Computed values

G0W0 with spin-orbit coupling gives Al2LuO6Y [Pmn21] a calculated electronic band gap of 8.67 eV.

r²SCAN predicts that B4Hg2Nb3 [P-3m1] has a calculated electronic band gap of 0.00 eV.

HSE predicts that GaInO3 [R-3] has a calculated electronic band gap of 3.42 eV. Experiment gives GaInO3 (β-Ga2O3 type, C2/m) a band gap of 3.3 eV (approximate).

HSE gives AlCaLaO6Ti [R3] a calculated electronic band gap of 4.77 eV.

HSE predicts that ordered Ga0.2Al0.8As [Cmc21] has a calculated electronic band gap of 2.25 eV.

r²SCAN+rVV10 gives CsCu2NbS2Se2 [P-4] a calculated electronic band gap of 1.95 eV.

r²SCAN predicts that Pd4TiZn3 [P21/m] has a calculated electronic band gap of 0.00 eV.

HSE06+D3 predicts that YBiO4 [Pbcm] has a calculated electronic band gap of 2.61 eV.

DD-r²SCANH with spin-orbit coupling predicts that Cs2F3O3Tc [P63mc] has a calculated electronic band gap of 6.66 eV.

HSE gives Be2CdSe3 [Cmc21] a calculated electronic band gap of 3.41 eV.

HSE predicts that CsKPtTe2Se [P-1] has a calculated electronic band gap of 1.59 eV.

r²SCAN gives SiTe31Zn32 [P-4m2] a calculated electronic band gap of 0.00 eV.

GGA-PBEsol predicts that GaNaS4Y4 [I4/m] has a calculated electronic band gap of 0.00 eV.

DD-RSH-CAM with spin-orbit coupling gives As3GaGeZn [C2221] a calculated electronic band gap of 1.17 eV.

HSE predicts that CaGaAlSiN4 [P31] has a calculated electronic band gap of 4.25 eV.

HSE gives CoCuHf3InIrSb2 [Pm] a calculated electronic band gap of 0.00 eV.